formula & system & theory & mean linear thermal expansion from 300 K to 1600 K in dynamics under a potential corrected by DFT [10⁻⁶/K] \\
\hline
AlB2-type vanadium diboride & temperature: 1600 & PET-MAD corrected by r²SCAN, by classical dynamics & 10.0 \\